Computed values

formula; case; theory; remark; out-of-plane electric field in the film (negative if it opposes the polarization) [MV/cm]
ferroelectric o-phase (Pca21) Hf₀.₅Zr₀.₅O₂ (001) layer between two grounded Mo (110) contacts; 8 cation planes thick, ordered alloy, bcc Mo strained to fit the film, abrupt single-domain model, polarization counted from cubic fluorite, with 1/2 O removed and 1/2 N added for each outermost cation at its top interface, polarized toward the top interface; LDA on r2SCAN+rVV10 geometries; not checked against measurements; -0.6
a shorted capacitor of polar (Pca21) HfO2 (111) between Re(0001) electrodes; 6 cation planes thick, hcp Re strained to fit the film, abrupt single-domain model, polarization counted from cubic fluorite; PBEsol on r2SCAN+rVV10 geometries; not checked against measurements; 1.2
short-circuited metal/ferroelectric/metal stack of wurtzite Al₀.₆₇Sc₀.₃₃N (0001) on Pt(111), topped by W(110); 8 cation planes thick, ordered alloy with zigzag chains of the rarer cation, fcc Pt and bcc W strained to fit the film, abrupt single-domain model, polarized away from the top interface; LDA on r2SCAN+rVV10 geometries; "not checked against measurements; an electrode reconstructed"; 6.2
a shorted capacitor of wurtzite Al0.86Sc0.14N (0001) between Nb-ended NbN(111) electrodes; 8 cation planes thick, ordered alloy with zigzag chains of the rarer cation, rock-salt NbN strained to fit the film, abrupt single-domain model; RPBE on r2SCAN+rVV10 geometries; not checked against measurements; 5.4